First-principles data

Formula & Symmetry & Case & Theory & Remark & Result \\
\hline
SnGeO$_4$(001) & C2/m, monoclinic & 7.4 Å thin film & rigid-ion Morse (force field) & - & surface energy 1.04 J/m2 \\
CoAlGe(100) & P4/nmm, tetragonal & 7.8 Å thin film & optB86b-vdW & - & net moment 0.00 μB/atom \\
Ta7Mo & P4/mmm & Re substituting for Mo, 1 in 4 & PET-OMat-S (machine-learned potential) & - & substitution energy -0.64 eV \\
Cr$_3$Ni$_{12}$Zn & P4/mmm, tetragonal & - & r²SCAN & - & energy of formation -0.01 eV/atom \\
Cu$_3$AsS$_4$ & Pmn2$_1$, orthorhombic & Te on the Cu site (TeCu) (site 2 of 2), 1 in every 12 substituted & HSE & doubtful: it includes the strain energy of another functional's geometry & substitution energy 3.70 eV \\
Mg$_3$ZnIn$_2$(110) & P4/mmm, tetragonal & 8.9 Å thin film & mTASK & - & work function 3.47 eV \\
In$_2$Ga$_3$Sb$_5$ & F222, orthorhombic & - & MS0 & - & density of states within about 0.4 eV of the Fermi level 0.411 states/eV per atom \\
1T-palladium ditelluride & - & W on the Pd site (WPd), 1 in every 9 substituted & r²SCAN & doubtful: a missing or small moment may come from starting with too little spin, or none & density of states within about 0.4 eV of the Fermi level 0.535 states/eV per atom \\
Sr$_3$Pt & P312, trigonal & Y on the Sr site (YSr), 1 in every 18 substituted & r²SCAN+SOC & doubtful: it includes the strain energy of another functional's geometry & substitution energy 0.18 eV \\
Gadox (gadolinium oxysulphide) & - & (11$\bar{2}$0) surface, 3.8 Å thin film & r²SCAN & - & largest spin moment on one atom 6.870 μB \\
MgMn2Cl6 & C2/m & neutral Cl vacancy (next to 3 Mn), 36-atom cell, from the pure elements & HSE & not the ground state; doubtful: it includes the strain energy of another functional's geometry & defect formation energy 3.78 eV \\
ZrNiSi & P4/nmm & - & r²SCAN+rVV10 & - & volume 15.0 Å³/atom \\
Co$_2$Pd$_3$Mn$_4$ & C2/m, monoclinic & - & r²SCAN & doubtful: it includes the strain energy of another functional's geometry & energy of formation -0.11 eV/atom \\
W$_4$Mn$_5$Cr$_3$Ge$_2$Si$_2$ & Fmm2, orthorhombic & - & MACE-MPA-0 (machine-learned potential) & - & transverse speed of sound in a polycrystal 2.680 km/s; elastic Debye temperature 381.4 K \\
V$_2$Sn(110) & I4/mmm, tetragonal & 11.4 Å thin film & SCAN+rVV10 & - & computed band gap 0.00 eV \\
HfMoFe$_4$ & F$\bar{4}$3m, cubic & neutral Mo-on-Hf antisite defect (MoHf), calculated in a cell of 24 atoms & DFT-LDA & - & density of states within about 0.4 eV of the Fermi level 1.472 states/eV per atom; spin polarisation near the Fermi level -0.10 %; net spin moment of the cell 12.03 μB; largest spin moment on one atom 1.240 μB \\